Calculated properties

gaseous TaHCl, name: chlorohydridotantalum | binary-encounter-Bethe (BEB) theory on G0W0 levels//ωB97X-D3(BJ) (remark: not checked against measurements; a ground state's spin is unsure) | total ionization cross section at an incident electron energy of 8 eV: 0.0630 Å² | total ionization cross section at an incident electron energy of 10 eV: 0.681 Å² | total ionization cross section at an incident electron energy of 12 eV: 1.45 Å² | total ionization cross section at an incident electron energy of 15 eV: 3.24 Å² | total ionization cross section at an incident electron energy of 20 eV: 5.76 Å² | total ionization cross section at an incident electron energy of 30 eV: 8.51 Å²